- CeF6Mg (P4_2/m, no. 84): hybrid DFT (HSE06) calculated E_g (direct) 4.45 eV